First-principles data

- NiZnSb (F-43m): DFT (r2SCAN) volume 17 Å³/atom